| Crystal | Symmetry | Case | Functional | Result |
|---|---|---|---|---|
| Pd2AgGa | P4/mmm | - | DFT-PBEsol | enthalpy of formation -0.46 eV atom⁻¹ |
| NiAs-type SnCu | No. 194 | - | DFT-PBEsol | electronic DOS in a window of about ±0.4 eV centered on the Fermi energy 0.324 states/eV per atom |
| Hf4Au2AlIn | No. 123 | 1 + 1 superlattice | DFT-HSE06 | calculated bandgap energy 0.00 eV |
| FeRuSi4 | No. 123 | 1 + 1 superlattice | WC | calculated bandgap energy 0.00 eV |